CSi [P63/mmc, no. 194] by r2SCAN+D3(BJ) (remark: doubtful: it includes the strain energy of another functional's geometry) => energy relative to the P3m1 structure 830.6 meV/atom